{"formula": "Cu2HgSnSe2S2", "sg": "Fmm2", "xc": "r2SCAN meta-GGA", "elastic constant (C11) [GPa]": 99.2, "elastic constant (C12) [GPa]": 34.5, "elastic constant (C13) [GPa]": 56.1, "elastic constant (C22) [GPa]": 110, "elastic constant (C23) [GPa]": 54.5, "elastic constant (C33) [GPa]": 83.8}
{"formula": "Co2Sc3", "sg": "C2/m, monoclinic", "xc": "r2SCAN meta-GGA", "elastic constant (C11) [GPa]": 113, "elastic constant (C12) [GPa]": 52.5, "elastic constant (C13) [GPa]": 53.6, "elastic constant (C22) [GPa]": 114, "elastic constant (C23) [GPa]": 52.6, "elastic constant (C33) [GPa]": 108}
{"formula": "CaTiVP3O12", "sg": "Cc, monoclinic", "xc": "r2SCAN+U", "elastic constant (C44) [GPa]": 64.2, "elastic constant (C55) [GPa]": 53.4, "elastic constant (C66) [GPa]": 58.3, "elastic constant (C15) [GPa]": -2.1, "elastic constant (C25) [GPa]": -1.7, "elastic constant (C35) [GPa]": -1.4}
{"formula": "Zr4N", "sg": "Cmce, orthorhombic", "xc": "r2SCAN meta-GGA", "elastic constant (C11) [GPa]": 251, "elastic constant (C12) [GPa]": 60.2, "elastic constant (C13) [GPa]": 90.8, "elastic constant (C22) [GPa]": 220, "elastic constant (C23) [GPa]": 51.8, "elastic constant (C33) [GPa]": 198}
{"formula": "Zn2PtCa2", "sg": "C2/m, monoclinic", "xc": "r2SCAN meta-GGA", "elastic constant (C44) [GPa]": 23.7, "elastic constant (C55) [GPa]": 18.4, "elastic constant (C66) [GPa]": 22.1, "elastic constant (C15) [GPa]": -7.4, "elastic constant (C25) [GPa]": 6.9, "elastic constant (C35) [GPa]": -5.3}
{"formula": "AlBiO3", "sg": "P2_1/c, monoclinic", "xc": "r2SCAN meta-GGA", "elastic constant (C46) [GPa]": -8.4}
{"formula": "C11H8Cl2N2OS", "sg": "P-1, triclinic", "xc": "r2SCAN+rVV10", "elastic constant (C24) [GPa]": -12.0, "elastic constant (C25) [GPa]": -0.1, "elastic constant (C26) [GPa]": -1.4, "elastic constant (C34) [GPa]": -4.7, "elastic constant (C35) [GPa]": 0.2, "elastic constant (C36) [GPa]": -0.1}
{"formula": "Cu2PS3", "sg": "Imm2, orthorhombic", "xc": "r2SCAN meta-GGA", "elastic constant (C44) [GPa]": 52.5, "elastic constant (C55) [GPa]": 27.4, "elastic constant (C66) [GPa]": 26.5}
{"formula": "CaSb3Se6", "sg": "P2_1/m, monoclinic", "xc": "r2SCAN+rVV10", "elastic constant (C11) [GPa]": 55.8, "elastic constant (C12) [GPa]": 21.1, "elastic constant (C13) [GPa]": 21.0, "elastic constant (C22) [GPa]": 87.0, "elastic constant (C23) [GPa]": 19.8, "elastic constant (C33) [GPa]": 48.4}
{"formula": "FeSiF6", "sg": "P-1, triclinic", "xc": "r2SCAN+U", "elastic constant (C11) [GPa]": 69.9, "elastic constant (C12) [GPa]": -8.6, "elastic constant (C13) [GPa]": 27.0, "elastic constant (C22) [GPa]": 67.3, "elastic constant (C23) [GPa]": 34.8, "elastic constant (C33) [GPa]": 99.4}
{"formula": "Cs3NpO2Cl4", "sg": "C2/c", "xc": "r2SCAN+rVV10", "elastic constant (C44) [GPa]": 10.1, "elastic constant (C55) [GPa]": 9.6, "elastic constant (C66) [GPa]": 12.0, "elastic constant (C15) [GPa]": 2.3, "elastic constant (C25) [GPa]": 3.9, "elastic constant (C35) [GPa]": -2.9}
{"formula": "Zr4SiC2P", "sg": "P-6m2, hexagonal", "xc": "r2SCAN meta-GGA", "elastic constant (C11) [GPa]": 295, "elastic constant (C12) [GPa]": 85.4, "elastic constant (C13) [GPa]": 107, "elastic constant (C33) [GPa]": 314, "elastic constant (C44) [GPa]": 130}
{"formula": "Pd3RhAs8", "sg": "R-3, rhombohedral", "xc": "r2SCAN meta-GGA", "elastic constant (C15) [GPa]": 1.5}
{"formula": "SnHfSc", "sg": "P4/nmm, tetragonal", "xc": "r2SCAN meta-GGA", "elastic constant (C11) [GPa]": 121, "elastic constant (C12) [GPa]": 89.7, "elastic constant (C13) [GPa]": 46.6, "elastic constant (C33) [GPa]": 184, "elastic constant (C44) [GPa]": 40.1, "elastic constant (C66) [GPa]": 59.1}
{"formula": "Co3Zr2Sc", "sg": "P-3m1, trigonal", "xc": "r2SCAN meta-GGA", "elastic constant (C11) [GPa]": 222, "elastic constant (C12) [GPa]": 78.0, "elastic constant (C13) [GPa]": 80.5, "elastic constant (C33) [GPa]": 219, "elastic constant (C44) [GPa]": 74.4, "elastic constant (C14) [GPa]": -4.5}
{"formula": "Y3RuSi3", "sg": "C2/m", "xc": "r2SCAN meta-GGA", "elastic constant (C46) [GPa]": -0.4}
{"formula": "SrIrGaAl3", "sg": "Pmma", "xc": "r2SCAN meta-GGA", "elastic constant (C11) [GPa]": 136, "elastic constant (C12) [GPa]": 60.6, "elastic constant (C13) [GPa]": 32.1, "elastic constant (C22) [GPa]": 151, "elastic constant (C23) [GPa]": 41.2, "elastic constant (C33) [GPa]": 100}
{"formula": "AlZn5Ti2", "sg": "Pbam, orthorhombic", "xc": "r2SCAN meta-GGA", "elastic constant (C11) [GPa]": 221, "elastic constant (C12) [GPa]": 40.8, "elastic constant (C13) [GPa]": 82.5, "elastic constant (C22) [GPa]": 219, "elastic constant (C23) [GPa]": 83.7, "elastic constant (C33) [GPa]": 179}
{"formula": "AuLaTe", "sg": "P4/nmm, tetragonal", "xc": "r2SCAN+rVV10", "elastic constant (C11) [GPa]": 83.4, "elastic constant (C12) [GPa]": 55.7, "elastic constant (C13) [GPa]": 52.1, "elastic constant (C33) [GPa]": 91.2, "elastic constant (C44) [GPa]": 1.9, "elastic constant (C66) [GPa]": 41.9}
{"formula": "Pt2V3Ti3", "sg": "Pmm2, orthorhombic", "xc": "r2SCAN meta-GGA", "elastic constant (C44) [GPa]": 85.5, "elastic constant (C55) [GPa]": 92.0, "elastic constant (C66) [GPa]": 90.4}
{"formula": "Cs8Fe2O7", "sg": "P21/c", "xc": "r2SCAN+U", "elastic constant (C44) [GPa]": 12.4, "elastic constant (C55) [GPa]": 18.5, "elastic constant (C66) [GPa]": 9.0, "elastic constant (C15) [GPa]": 1.3, "elastic constant (C25) [GPa]": 0.2, "elastic constant (C35) [GPa]": 8.9}
{"formula": "BaBiCoO4", "sg": "P-1", "xc": "r2SCAN+U", "elastic constant (C45) [GPa]": 5.9, "elastic constant (C46) [GPa]": -0.5, "elastic constant (C56) [GPa]": -6.7}
{"formula": "InAuPt2Mg2La3", "sg": "Amm2, orthorhombic", "xc": "r2SCAN meta-GGA", "elastic constant (C11) [GPa]": 112, "elastic constant (C12) [GPa]": 68.8, "elastic constant (C13) [GPa]": 70.0, "elastic constant (C22) [GPa]": 103, "elastic constant (C23) [GPa]": 50.6, "elastic constant (C33) [GPa]": 103}
{"formula": "Ag3TeS", "sg": "P-1, triclinic", "xc": "r2SCAN meta-GGA", "elastic constant (C45) [GPa]": -1.7, "elastic constant (C46) [GPa]": 1.4, "elastic constant (C56) [GPa]": -1.1}